r²SCAN+rVV10 predicts that P21/c ZrO₂ with 12.5% of the cations replaced by Sc, charge-balanced by O vacancies at 3.12% site concentration (εxx = εyy = -2% referred to the polar phase's (001) plane, this phase's own lowest-energy orientation, one SQS realization, Zr₂₈Sc₄O₆₂) has a Bader charge of Sc (average) of 2.10 e, a Bader charge of Zr (average) of 2.67 e and a Bader charge of O (average) of -1.34 e.